Simulation summary

crystal & functional & remark & log10 k_f(200 °C) in s⁻¹ & log10 k_f(300 °C) in s⁻¹ & log10 k_f(400 °C) in s⁻¹ & log10 of the reverse reaction rate per site in s⁻¹ at unit coverages and 300 °C \\
\hline
CH3O(a) → HCHO(a) + H(a) on the Ni(111) facet & harmonic transition-state theory on rev-vdW-DF2 & this method missed its lab check on barriers & 5.1 & 6.4 & 7.4 & 7.7 \\